First-principles data

Crystal & Space group & Case & Functional & Remark & Result \\
\hline
SnSeTe & P3m1, #156 & nanosheet, 4-layer stack & PBEsol+D3(BJ) & - & N(E) within ~0.2 eV of E$_F$ 0.400 states/eV per atom \\
zinc-blende gallium antimonide & - & neutral Ga-on-Sb antisite, Sb-rich case, periodic cell with 32 atoms & PBEsol+D3(BJ) & doubtful: it includes the strain energy of another functional's geometry & formation energy E$_f$ 1.11 eV \\
ordered RuGe$_{0.75}$Si$_{0.25}$ & R3, #146 & - & rSCAN & - & calculated HOMO-LUMO energy gap ΔE$_{HL}$ 0.174 eV \\
ullmannite-type PdSbS & - & (001) facet, 12.5 Å thick layer & PBEsol & doubtful: the gap is so narrow that the bands may be crossed or inverted & calculated direct gap E$_g$,dir 0.197 eV \\
HfS$_3$ (hafnium trisulfide) & P2$_1$/m, #11 & - & r2SCAN+D3(BJ) & - & average spacing between adjacent layers 8.876 Å \\
Fe$_2$WHf & P4/mmm, #123 & (110) facet, 8.5 Å thick layer & RPBE & doubtful & net magnetization 0.13 μB per atom \\
NiCo$_2$Fe & P4/mmm, #123 & - & r2SCAN & - & N(E) within ~0.4 eV of E$_F$ 0.710 states/eV per atom; spin polarization near the Fermi level -65.11 %; maximum spin magnetic moment on a single atom 2.875 μ_B \\
Ti$_2$ZrSi$_3$O$_{12}$ & P1, #1 & - & PBEsol & - & avg. distance from Zr to its 4 NNs 1.953 Å \\
ordered GaSb$_{0.5}$As$_{0.5}$ & Pmm2, #25 & neutral native Ga interstitial, 24-atom cell, μ$_i$ = μ$_i$(pure element) & PBEsol & doubtful: it includes the strain energy of another functional's geometry & formation energy E$_f$ 1.20 eV \\
CdPt$_3$ & Pm$\bar{3}$m, #221 & (111) facet, 9.2 Å thick layer & vdW-DF-C09 & - & N(E) within ~0.2 eV of E$_F$ 1.057 states/eV per atom \\
ZrNbO$_4$ & P4/mmm, #123 & - & PBE & - & calculated band gap 0.00 eV \\
HfSe$_2$ (hafnium diselenide) & - & neutral Se monovacancy in a sheet, supercell of 36 atoms at an in-plane biaxial strain of +1% & PBE & - & work function φ 4.67 eV \\